First-principles data

non-crystalline CaMgSi2O6, reaction Ca-O + H2O → Ca-OH + H-O of one molecule with one Ca-O bond, at one 2.24 Å bond picked for a low transition state, with the attacked Ca bonded to 5 O, and the leaving O to 1 Si, 1 Mg and 1 Ca at angles of 99° and 107° to the bond
functional: PBE0-D3(BJ) on r2SCAN+rVV10 geometries
remark: barely checked against measurements; a learned potential made the glass; other bonds change too; probably about 0.2 eV too low, to judge by coupled cluster on molecules; the search is unsure in glasses with a metal; the attacked bond doesn't fully break
transition-state energy (relative to the free gas and the empty glass): -0.45 eV
activation barrier (from the molecule's lowest state beside the bond): 0.31 eV

rhombohedral BaO3Ti, interstitial Ar (Ar_i)
functional: hybrid DFT (HSE06)
remark: the carriers may be the host's own; a lower state may be missing; the guest may have taken a host atom's site; a charge may not be stable; the host's gap is unsure; this method missed its lab check
transition level above valence band (+4/+3): 0.68 eV
transition level below conduction band (+4/+3): 3.61 eV
transition level above valence band (+3/+2): 0.85 eV
transition level below conduction band (+3/+2): 3.44 eV

gas-phase ion-pair dissociation e⁻ + HfH3(SH) → HfH2(SH)⁺ + H⁻ + e⁻
functional: CCSD(T)//ωB97X-D3(BJ)
remark: not checked against measurements
thermochemical threshold energy at 0 K: 9.77 eV

m-HfO2, W dopant on a Hf site (W_Hf), spin state with total moment 1 μB for defect charge +1 and 2 μB for defect charge 0
functional: DFT (r2SCAN)
remark: the host also self-traps holes; such energies were too low in their lab check
vertical emission energy if radiative (hole capture at charge 0): 1.90 eV
vertical photoionization energy (hole release from charge +1): 3.70 eV

the reaction Mo(PhEt)2* → Mo(cyclo[C(CHCH3)CHCHCHCHCH])(PhEt)* + H* on Mo(110) precovered with 4.6 NH per nm², 1.75 nm² cell, PhEt: ethylbenzene
functional: harmonic transition-state theory on rev-vdW-DF2
remark: this method missed its lab check on clean surfaces' barriers; any barrier to entering the layer is left out; may be too fast, as any rise to the separated fragments isn't counted
log10 of the reaction probability per collision from the gas (300 °C, if the layer doesn't block it): 0.0

decomposition of surface-bound CH3CH(CH2)OH to surface-bound CH3C(CH2)OH and hydrogen adatom on Ir(111)
functional: RPBE//rev-vdW-DF2
activation barrier from the adsorbed reactant: 0.44 eV

potassium–silver neutral-atom pair in isolation, lowest state found, E(AB) − E(A) − E(B)
functional: scalar-relativistic PBE0
remark: not checked against measurements
interaction energy (0.25 Å apart): 9333.3 eV
interaction energy (0.3 Å apart): 6232.0 eV
interaction energy (0.35 Å apart): 4230.8 eV
interaction energy (0.4 Å apart): 2956.3 eV
interaction energy (0.45 Å apart): 2136.5 eV
interaction energy (0.5 Å apart): 1584.4 eV

one Hf atom on free-standing monolayer h-BN with a divacancy, where it lands, in a periodic sheet of 70 atoms
functional: HSE06+rVV10 on r2SCAN+rVV10 geometries
highest filled level relative to the vacuum (on the atom's side): -3.77 eV
lowest empty level relative to the vacuum (on the atom's side): -2.63 eV